{"compound": "Si diffusion step along Si⁰–Si³⁺–O in SiO2/Si(001) interface model A (entry 1, d(Si–Si) = 2.39 Å, ∠Si–O–Si = 118°)", "method": "HSE06 (CP2K, on a learned potential's structure)", "defect formation energy relative to the atom in c-Si [eV]": 3.68, "reaction energy ΔE for the diffusion step [eV]": 0.681}
{"compound": "Ge migration along the Si¹⁺–Si¹⁺–O path at the Si(111)/SiO2 interface (model A, entry 16, Si–Si bond length 2.30 Å, Si–O–Si bond angle 135°)", "method": "PET-MAD (a learned potential)", "defect formation energy relative to the atom in c-Si [eV]": 3.60, "hopping barrier [eV]": 0.346}
{"compound": "P atom hopping along the Si³⁺-O-Si³⁺ bridge at site 21 in model E of the SiO2/Si(110) interface (Si-O-Si angle 139°)", "method": "HSE06 (VASP, on a learned potential's structure)", "defect formation energy relative to the atom in c-Si [eV]": 4.24, "reaction energy ΔE for the diffusion step [eV]": 0.654}
{"compound": "C hopping along Si²⁺-O-Si⁴⁺ at a rough Si(001)/SiO2 interface (across 26: Si-O-Si 159°)", "method": "HSE06 (VASP, on relaxed structures)", "defect formation energy relative to the atom in c-Si [eV]": 4.10, "reaction energy ΔE for the diffusion step [eV]": -0.261, "hopping barrier [eV]": 0.0353}